Task: estimate the DFT-PBEsol result for La2SiBr2 (P21/m, #11).
Answer: calculated density 5.57 g/cm^3 and Fermi-level density of states 0.30 per eV per atom

Task: estimate the DFT-r2SCAN result for InZnCuF6 (R3, #146).
Answer: calculated density 5.01 g/cm^3, signed distance to the hull of all other phases (positive above) 118 meV/atom and cohesive energy 3.75 eV/atom

Q: What does DFT-r2SCAN give for tetragonal PbTiO3 (P4mm)?
A: The calculated density is 7.60 g/cm^3, the signed distance to the hull of all other phases (positive above) is -27 meV/atom and the cohesive energy is 5.75 eV/atom.
In experiments on it, the density is 7.9 g/cm³ (single crystal).

Task: estimate the DFT-r2SCAN result for IrRh2CoS6 (R-3, #148).
Answer: calculated density 6.40 g/cm^3, signed distance to the hull of all other phases (positive above) 85 meV/atom, cohesive energy 4.54 eV/atom and Fermi-level density of states 0.38 per eV per atom

Task: estimate the r2SCAN+rVV10 result for SnB2O3F2 (P3).
Answer: calculated density 4.56 g/cm^3, signed distance to the hull of all other phases (positive above) 59 meV/atom and cohesive energy 5.81 eV/atom

Q: What does r2SCAN+rVV10 give for In2TeSe2 (R3m, #160)?
A: The calculated density is 5.87 g/cm^3, the signed distance to the hull of all other phases (positive above) is 47 meV/atom and the cohesive energy is 3.18 eV/atom.

Q: What does r2SCAN+U give for MnNiTl2O6 (R3, #146)?
A: The calculated density is 9.18 g/cm^3 and the signed distance to the hull of all other phases (positive above) is 38 meV/atom.

Q: What does DFT-r2SCAN give for FeZrS (F-43m)?
A: The calculated density is 6.64 g/cm^3, the signed distance to the hull of all other phases (positive above) is 729 meV/atom and the cohesive energy is 4.95 eV/atom.

Task: estimate the r2SCAN+rVV10 result for BiSrLiTe (I4/mmm, #139).
Answer: calculated density 6.09 g/cm^3, signed distance to the hull of all other phases (positive above) 26 meV/atom, cohesive energy 3.36 eV/atom and Fermi-level density of states 0.17 per eV per atom

Q: What does DFT-r2SCAN give for GaCuSeS (I212121, #24)?
A: The calculated density is 5.04 g/cm^3, the signed distance to the hull of all other phases (positive above) is 8 meV/atom and the cohesive energy is 3.69 eV/atom.

Q: What does r2SCAN+rVV10 give for ZnLi2I4 (Pmn21, #31)?
A: The calculated density is 4.08 g/cm^3, the signed distance to the hull of all other phases (positive above) is 8 meV/atom and the cohesive energy is 2.59 eV/atom.

Task: estimate the DFT-r2SCAN result for PtIrLu2 (P4/mmm, #123).
Answer: calculated density 15.99 g/cm^3, signed distance to the hull of all other phases (positive above) 23 meV/atom, cohesive energy 6.54 eV/atom and Fermi-level density of states 0.46 per eV per atom

Task: estimate the r2SCAN+rVV10 result for Pb3O2Br2 (Pnma, #62).
Answer: calculated density 7.68 g/cm^3, signed distance to the hull of all other phases (positive above) -21 meV/atom and cohesive energy 3.83 eV/atom

Q: What does rev-vdW-DF2 give for AlNBr4 (C2/m)?
A: The calculated density is 3.53 g/cm^3.

Task: estimate the DFT-r2SCAN result for TlLa2IO8 (C2/m).
Answer: calculated density 6.71 g/cm^3, signed distance to the hull of all other phases (positive above) 69 meV/atom and cohesive energy 4.71 eV/atom

Task: estimate the DFT-r2SCAN result for CrV3P4 (P-6m2, #187).
Answer: calculated density 5.23 g/cm^3, signed distance to the hull of all other phases (positive above) 93 meV/atom, cohesive energy 4.62 eV/atom and Fermi-level density of states 0.39 per eV per atom

Task: estimate the r2SCAN+D4 result for TiOCl2 (Immm, #71).
Answer: calculated density 2.89 g/cm^3 and signed distance to the hull of all other phases (positive above) 112 meV/atom
In experiments on TiOCl2 (cubic), the density is 2.45 g/cm³ (powder).

Task: estimate the DFT-PBE result for PtVMg (F-43m, #216).
Answer: calculated density 7.97 g/cm^3, signed distance to the hull of all other phases (positive above) 450 meV/atom, cohesive energy 4.31 eV/atom and Fermi-level density of states 0.84 per eV per atom

Q: What does DFT-r2SCAN give for Cs2SO4 (P-3m1, #164)?
A: The calculated density is 4.08 g/cm^3, the signed distance to the hull of all other phases (positive above) is 32 meV/atom and the cohesive energy is 4.25 eV/atom.
Experiment gives Cs2SO4 (Pnma) a density of 4.24 g/cm³ (288 to 298 K).

Q: What does r2SCAN+rVV10 give for AgBa2O (Cmme, #67)?
A: The calculated density is 4.89 g/cm^3, the cohesive energy is 4.03 eV/atom and the Fermi-level density of states is 0.456 per eV per atom.

Task: estimate the r2SCAN+D4 result for MoZrO2Cl4 (C2/m, #12).
Answer: calculated density 3.54 g/cm^3, signed distance to the hull of all other phases (positive above) 114 meV/atom and Fermi-level density of states 0.06 per eV per atom

Task: estimate the DFT-r2SCAN result for BiAsO4 (I41/a, #88).
Answer: calculated density 7.60 g/cm^3, signed distance to the hull of all other phases (positive above) -136 meV/atom and cohesive energy 4.18 eV/atom
Experimentally, it has a density of 7.64 g/cm³ (tetrarooseveltite, scheelite type, from X-ray cell).

Task: estimate the r2SCAN+rVV10 result for MgAlBO4 (Pnma).
Answer: calculated density 3.48 g/cm^3, signed distance to the hull of all other phases (positive above) -16 meV/atom and cohesive energy 6.40 eV/atom
Experimentally, it has a density of 3.48 g/cm³ (sinhalite, specific gravity).

Task: estimate the r2SCAN+rVV10 result for SrZnSiSe4 (I222).
Answer: calculated density 4.55 g/cm^3, signed distance to the hull of all other phases (positive above) 3 meV/atom and cohesive energy 3.90 eV/atom
Experiment gives SrZnSiSe4 (orthorhombic) a density of 4.503 g/cm³ (calculated from X-ray cell).

Q: What does DFT-r2SCAN give for Pd3NaH2 (P4/mmm, #123)?
A: The calculated density is 8.19 g/cm^3, the cohesive energy is 3.15 eV/atom and the Fermi-level density of states is 0.24 per eV per atom.

Task: estimate the DFT-r2SCAN result for FeN4 (Fd-3m, #227).
Answer: calculated density 1.08 g/cm^3, signed distance to the hull of all other phases (positive above) 196 meV/atom, cohesive energy 4.63 eV/atom and Fermi-level density of states 0.20 per eV per atom

Q: What does DFT-r2SCAN give for CaMg5Pd2 (Amm2)?
A: The calculated density is 3.63 g/cm^3, the cohesive energy is 2.77 eV/atom and the Fermi-level density of states is 0.459 per eV per atom.

Q: What does DFT-r2SCAN give for TlNaKPO4 (P21/m, #11)?
A: The calculated density is 4.83 g/cm^3, the signed distance to the hull of all other phases (positive above) is 5 meV/atom and the cohesive energy is 4.49 eV/atom.

Task: estimate the vdW-DF3-opt2 result for CdBiO2I (Cmc21, #36).
Answer: calculated density 6.98 g/cm^3 and signed distance to the hull of all other phases (positive above) 20 meV/atom

Q: What does r2SCAN+rVV10 give for ZnSiTe3 (C2221, #20)?
A: The calculated density is 5.17 g/cm^3, the signed distance to the hull of all other phases (positive above) is 20 meV/atom and the cohesive energy is 3.05 eV/atom.

Q: What does r2SCAN+U give for Li2NiF4 (Imma)?
A: The calculated density is 3.49 g/cm^3 and the signed distance to the hull of all other phases (positive above) is 6 meV/atom.
Experimentally, Li2NiF4 (inverse spinel, Fd-3m) has a density of 3.44 g/cm³.

Q: What does DFT-r2SCAN give for LiVIrIn (F-43m)?
A: The calculated density is 10.24 g/cm^3, the signed distance to the hull of all other phases (positive above) is 124 meV/atom and the cohesive energy is 4.31 eV/atom.